crystal; symmetry; system; theory; remark; isotropic ¹⁷⁷Hf hyperfine coupling a [MHz]; axial ¹⁷⁷Hf hyperfine coupling b (A∥ = a + 2b) [MHz]
monoclinic HfO2; P21/c; Lu on Hf's site next to W on Hf's site, charge 0, spin 1/2, about C1 symmetry, nucleus: Hf with 7 O at 2.04 to 2.32 Å, 3.41 Å from the atom with the most spin; DD-PBE0 on HSE06 geometries; "hardly checked against measurements for such a metal; the isotropic part lacks core polarization"; 7.07; 0.78